DFT results

1. MoPtSi (Pnma, no. 62): r2SCAN electronic DOS in a window of about ±0.4 eV centered on the Fermi energy 0.577 states/eV per atom
2. Y$_2$BiO$_2$ (I4/mmm, no. 139): PBEsol electronic DOS in a window of about ±0.4 eV centered on the Fermi energy 0.121 states/eV per atom
3. Ca$_6$Mg$_2$CN (P4/mmm, no. 123), 1 + 1 superlattice: TASK electronic DOS in a window of about ±0.4 eV centered on the Fermi energy 0.731 states/eV per atom
4. Nb$_3$Co (Pm-3n, no. 223): r2SCAN-L electronic DOS in a window of about ±0.4 eV centered on the Fermi energy 1.018 states/eV per atom
5. ordered Zr$_{0.5}$Ti$_{0.5}$PtSi$_2$ (Amm2, no. 38), 1 + 1 superlattice: r2SCAN+SOC electronic DOS in a window of about ±0.4 eV centered on the Fermi energy 0.287 states/eV per atom
6. LaScPd$_2$Ga$_2$ (P-3m1, no. 164): vdW-DF2 electronic DOS in a window of about ±0.4 eV centered on the Fermi energy 0.752 states/eV per atom
7. HfMn$_4$Zn (F-43m, no. 216): HSE06 electronic DOS in a window of about ±0.4 eV centered on the Fermi energy 0.722 states/eV per atom
8. NbRuCoPt (Pmmm, no. 47): OFR2 electronic DOS in a window of about ±0.4 eV centered on the Fermi energy 0.753 states/eV per atom